rev-vdW-DF2 run on NbTiS4 (P-6m2) finished: enthalpy of formation = -1.3 eV atom⁻¹